Simulation summary

Calculations on the reaction O-Si(OEt)3* + H → O-Si(OEt)2(OCHMe)* + H2 (hydrogen abstraction by a radical; following O-H* + Si(OEt)4 → O-Si(OEt)3* + EtOH; the grafted Si is bonded to one O of the surface) on α-cristobalite SiO2(101) with 4.9 single silanols per nm² (1.63 nm² cell) with HSE06-D3(BJ)//r²SCAN+rVV10 yield an E_LUMO of the reacted slab vs. vacuum (any gas-phase product removed) of -1.25 eV.